Simulation summary

amorphous Ga2O3, O atom (bonded to 3 Ga; 2.77 Å from the defect) at interstitial H (charge -1; as H on metal; nearest metals Ga at 1.5 Å, Ga at 3.0 Å, Ga at 3.1 Å, Ga at 3.1 Å and Ga at 3.2 Å); HSE06 on r2SCAN geometries (remark: such values missed their lab check; a learned potential made the glass; usually not the lowest form at this charge); quadrupole coupling C_Q of ¹⁷O: 4.87 MHz
am-InGaZnO4, O atom (bonded to 1 Ga and 3 Zn; 3.24 Å from the defect) at interstitial H (charge -1; as a hydroxyl; nearest metals Ga at 2.2 Å, Ga at 2.5 Å, Ga at 2.7 Å, Zn at 2.8 Å and In at 3.0 Å); r²SCAN (remark: such values missed their lab check; a learned potential made the glass; metals trap two of the electrons, and in HSE06 such forms are almost never as stable as charge +1; includes a lasting rearrangement of the glass); quadrupole coupling C_Q of ¹⁷O: 3.65 MHz; field-gradient asymmetry η: 0.60
In-Ga-Zn oxide (amorphous, 4:2:3 metal atomic ratio), O atom (bonded to 1 In, 1 Ga and 1 Zn at 1.83 to 2.02 Å), defect-free quenched configuration #2; HSE06 on r2SCAN geometries (remark: such values missed their lab check; a learned potential made the glass); quadrupole coupling C_Q of ¹⁷O: 5.15 MHz
In-Ga-Zn oxide (amorphous, 1:2:1 metal atomic ratio), O atom (neighbours Ga at 1.82 Å (which has 4 O), In at 2.06 Å (4 O), In at 2.24 Å (5 O); 3.21 Å from the defect) at an O vacancy (charge +2; the missing O was bonded to 2 Ga and 1 Zn; nearest metals Zn at 2.1 Å, Ga at 2.7 Å, Ga at 2.9 Å, Ga at 3.3 Å and Ga at 3.3 Å); LAK on r2SCAN geometries (remark: such values missed their lab check; a learned potential made the glass; includes a lasting rearrangement of the glass; the sign means little, as η is near 1); quadrupole coupling C_Q of ¹⁷O: 4.45 MHz; field-gradient asymmetry η: 0.93
In-Ga-Zn oxide (amorphous, 2:1:1 metal atomic ratio), O atom (bonded to 1 In, 2 Ga and 1 Zn at 1.83 to 2.27 Å), defect-free quenched configuration #3; LAK on r2SCAN geometries (remark: such values missed their lab check; a learned potential made the glass; the sign means little, as η is near 1); quadrupole coupling C_Q of ¹⁷O: -3.37 MHz
In-Ga-Zn oxide (amorphous, 2:1:2 metal atomic ratio), O atom (bonded to 2 In and 2 Zn; 3.54 Å from the defect) at an O vacancy (charge 0; the missing O was bonded to 2 In and 2 Zn; nearest metals Zn at 1.6 Å, Zn at 1.7 Å, In at 1.9 Å, In at 2.6 Å and Ga at 3.4 Å); HSE06 on r2SCAN geometries (remark: such values missed their lab check; a learned potential made the glass; the sign means little, as η is near 1); quadrupole coupling C_Q of ¹⁷O: -1.14 MHz
amorphous In-Ga-Zn oxide (In:Ga:Zn = 2:2:1), O atom (bonded to 1 In, 1 Ga and 1 Zn; 3.13 Å from the defect) at interstitial H (charge -1; as H on metal; nearest metals Ga at 1.6 Å, In at 2.5 Å, Zn at 3.3 Å, Zn at 3.3 Å and In at 3.3 Å); r²SCAN (remark: such values missed their lab check; a learned potential made the glass; usually not the lowest form at this charge); quadrupole coupling C_Q of ¹⁷O: 4.79 MHz; field-gradient asymmetry η: 0.84
amorphous In-Ga-Zn oxide (In:Ga:Zn = 5:1:6), O atom (bonded to 1 In, 1 Ga and 1 Zn; to 2 In, 1 Ga and 1 Zn without the defect; 2.53 Å from the defect) at an O vacancy (charge 0; the missing O was bonded to 2 In and 1 Ga; nearest metals Ga at 1.5 Å, In at 1.8 Å, Zn at 3.2 Å, In at 3.3 Å and Zn at 3.4 Å); HSE06 on r2SCAN geometries (remark: such values missed their lab check; a learned potential made the glass; includes a lasting rearrangement of the glass); quadrupole coupling C_Q of ¹⁷O: 4.84 MHz
In-Ga-Zn oxide (amorphous, 1:3:2 metal atomic ratio), O atom (bonded to 3 Ga; 2.82 Å from the defect) at an O vacancy holding one H (charge -1; as H on metal; the missing O was bonded to 3 Ga; nearest metals Ga at 1.6 Å, Ga at 1.8 Å, Ga at 2.1 Å, Ga at 3.4 Å and Ga at 3.6 Å); LAK on r2SCAN geometries (remark: such values missed their lab check; a learned potential made the glass; metals trap two of the electrons, and in HSE06 such forms are almost never as stable as charge +1; the sign means little, as η is near 1); quadrupole coupling C_Q of ¹⁷O: -4.09 MHz
amorphous In-Zn-O with In:Zn = 1:1, O atom (bonded to 2 In and 2 Zn; 3.13 Å from the defect) at an O vacancy (charge 0; the missing O was bonded to 2 In and 2 Zn; nearest metals Zn at 1.6 Å, In at 2.0 Å, Zn at 2.1 Å, In at 2.3 Å and Zn at 3.4 Å); LAK on r2SCAN geometries (remark: such values missed their lab check; a learned potential made the glass; it may ionize in a larger cell; the sign means little, as η is near 1); quadrupole coupling C_Q of ¹⁷O: 1.64 MHz
amorphous In-Zn oxide (In:Zn = 1:2), O atom (bonded to 4 In; 2.73 Å from the defect) at an O vacancy holding two H (charge +2; as one H on metal and a hydroxyl; the missing O was bonded to 2 In and 2 Zn; nearest metals Zn at 2.0 Å, In at 2.1 Å, In at 2.6 Å, Zn at 3.0 Å and Zn at 3.0 Å); LAK on r2SCAN geometries (remark: such values missed their lab check; a learned potential made the glass); quadrupole coupling C_Q of ¹⁷O: 4.09 MHz
amorphous In-Ga-O with In:Ga = 1:1, O atom (bonded to 2 In and 2 Ga; 3.43 Å from the defect) at an O vacancy holding one H (charge -1; as H on metal; the missing O was bonded to 3 In and 1 Ga; nearest metals In at 2.0 Å, Ga at 2.1 Å, In at 2.2 Å, In at 2.4 Å and Ga at 3.2 Å); LAK on r2SCAN geometries (remark: such values missed their lab check; a learned potential made the glass; it may ionize in a larger cell; metals trap two of the electrons, and in HSE06 such forms are almost never as stable as charge +1); quadrupole coupling C_Q of ¹⁷O: 2.82 MHz
In-Ga-Zn oxide (amorphous, 10:1:1 metal atomic ratio), O atom (neighbours In at 2.15 Å (which has 3 O), In at 2.17 Å (5 O), In at 2.19 Å (5 O), In at 2.37 Å (6 O); 2.45 Å from the defect) at an O vacancy (charge 0; the missing O was bonded to 3 In; nearest metals In at 1.5 Å, In at 1.9 Å, In at 2.6 Å, In at 3.0 Å and In at 3.5 Å); LAK on r2SCAN geometries (remark: such values missed their lab check; a learned potential made the glass); quadrupole coupling C_Q of ¹⁷O: 1.63 MHz; field-gradient asymmetry η: 0.30